We ran transition-state theory on r²SCAN+rVV10 on (cyclopentadienyl)tris(dimethylamido)zirconium adsorbed on bare W(110) (1.13 nm² cell, gas at 10 Pa) (remark: crowded by its periodic images; the adsorbed molecule has a nearly broken bond) and found that its log10 of the equilibrium fractional coverage of the molecular (non-dissociated) precursor state at 250 °C, ignoring its reactions is 0.0.
We ran transition-state theory on rev-vdW-DF2//r²SCAN+rVV10 on bis(ethylcyclopentadienyl)ruthenium adsorbed on a full inhibitor layer of bis(dimethylamino)dimethylsilane (bound by SiMe2(NMe2)2 + H* → SiC4H12N* + C2H7N; 1.8 per nm²), less one molecule per cell, on a-Al2O3 with an OH site density of 7.2 sites/nm² (1.11 nm² cell, gas at 10 Pa) (remark: not checked against measurements; one patch of a glass that a learned potential made; the slab has a lower form; with estimated vibrations) and found that its log10 of the equilibrium fractional coverage of the molecular (non-dissociated) precursor state at 250 °C, ignoring its reactions is -5.0.
We ran transition-state theory on HSE06-D3(BJ)//r²SCAN+rVV10 on tetrakis(dimethylamido)hafnium adsorbed on a full inhibitor layer of dichlorodimethylsilane (bound by SiMe2Cl2 + H* → SiC2H6Cl* + HCl; 2.8 per nm²), less one molecule per cell, on amorphous SiO2 with 4.1 OH per nm² (1.45 nm² cell, gas at 10 Pa) (remark: not checked against measurements; one patch of a glass that a learned potential made; the slab has a lower form; with estimated vibrations) and found that its log10 of the equilibrium fractional coverage of the molecular (non-dissociated) precursor state at 250 °C, ignoring its reactions is -7.3.
When HfCl4 adsorbed on a full inhibitor layer of butanal (bound by butanal → C4H7O* + ½ H2; 3.8 per nm²) on clean Ru(0001) (1.57 nm² cell, gas at 10 Pa) is calculated with transition-state theory on optB88-vdW//r²SCAN+rVV10 (remark: not checked against measurements; it binds more strongly between the inhibitors; with estimated vibrations), the log10 of the equilibrium fractional coverage of the molecular (non-dissociated) precursor state at 250 °C, ignoring its reactions is -7.7.
We ran transition-state theory on rev-vdW-DF2//r²SCAN+rVV10 on tris(dimethylamino)silane adsorbed on clean Cu(111) (0.88 nm² cell, gas at 10 Pa) (remark: this method missed its lab check on desorption) and found that its log10 of the equilibrium fractional coverage of the molecular (non-dissociated) precursor state at 250 °C, ignoring its reactions is -8.2.
When MoO2Cl2 adsorbed on a full inhibitor layer of acetic acid (bound by AcOH + NH2* → C2H3O2* + NH3; 4.3 per nm²), less one molecule per cell, on amorphous Si3N4 with 4.3×10¹⁴ cm⁻² NH2 and 4.3×10¹⁴ cm⁻² NH (1.16 nm² cell, gas at 10 Pa) is calculated with transition-state theory on ωB97M-V//r²SCAN+rVV10 (remark: not checked against measurements; one patch of a glass that a learned potential made; the slab has a lower form; with estimated vibrations), the log10 of the equilibrium fractional coverage of the molecular (non-dissociated) precursor state at 400 °C, ignoring its reactions is -3.2.
When C6H6 adsorbed on a-HfO2 with an OH site density of 6.7 sites/nm² (1.19 nm² cell, gas at 10 Pa) is calculated with transition-state theory on ωB97M-V//r²SCAN+rVV10 (remark: not checked against measurements; one patch of a glass that a learned potential made), the log10 of the equilibrium fractional coverage of the molecular (non-dissociated) precursor state at 250 °C, ignoring its reactions is -4.3.
When tetrakis(tert-butoxo)hafnium adsorbed on bare Mo(110) (1.54 nm² cell, gas at 10 Pa) is calculated with transition-state theory on r²SCAN+rVV10, the log10 of the equilibrium fractional coverage of the molecular (non-dissociated) precursor state at 250 °C, ignoring its reactions is 0.0.